According to r²SCAN, one copper and one thulium atom with their lattice sites swapped in Cu3Tm2KSe5 (Cmcm, orthorhombic) (charge: 0) (remark: ends as another defect, in which an exchanged atom lies far from the site that it was given) has an energy to exchange two nearby atoms of 1.67 eV.

According to r2SCAN with HSE06 band edges, F on S's site in wurtzite-stannite Cu2ZnGeS4 (Pmn21) (site 2a at 0 0.34 0.87, in the growth that favours it most) has a formation energy with Fermi level at valence band top (charge +1) of 0.75 eV and a formation energy with Fermi level at valence band top (charge -1) of 2.46 eV.

At the r2SCAN+U level, a random mixed crystal of LuNi0.25Fe0.75O3 (Pnma, orthorhombic) shows a mean nearest neighbour distances (Ni–O) of 1.97 Å and a mean nearest neighbour distances (Fe–O) of 2.01 Å.

According to r²SCAN, the (110) surface of Hf4N (Pm-3m, cubic) (terminated by Hf2N over 2 Hf) has a work function of 3.09 eV.

According to r²SCAN, the (110) surface of SnCu3 (Pm-3m, cubic) (terminated by a half layer of Cu over CuSn) has a surface energy of 0.94 J/m2.

According to r2SCAN with HSE06 band edges, a fluorine interstitial (F_i) in tetragonal MgF2 (optimal growth conditions for forming the defect) has a formation energy with Fermi level at valence band top (charge +1) of 1.80 eV, a formation energy with Fermi level at valence band top (charge 0) of 2.60 eV and a formation energy with Fermi level at valence band top (charge -1) of 5.76 eV.

At the r²SCAN level, the (100) surface of Ni3GeS4 (C2, monoclinic) (terminated by S over S and 2 Ni) shows a work function of 5.47 eV.

At the r2SCAN+rVV10 level, PdTe (R-3m, rhombohedral) shows a states at Fermi level with spin-orbit coupling of 0.50 per eV per atom.